We ran r2SCAN on r2SCAN+rVV10 geometries on intact adsorbed NO on distorted cubic TaN(100) without adsorbates (adsorbed at an areal density of 0.65/nm²) (remark: the thin slab distorts; the surface is metastable, as it has a lower form; a bond of the surface opens) and found that its work function after adsorption is 3.68 eV.
When reacted Cl2 (split into 2 × Cl (on Al)) on bare Al(111) (coverage 0.91 per nm²) is calculated with r2SCAN on r2SCAN+rVV10 geometries (remark: other products may be lower), the work function after adsorption is 5.00 eV.